Calculated properties

Mg₇NiSc₁₆O₃₂ in P4̄3m, No. 215 by r2SCAN0 => volume 11.8 Å³ per atom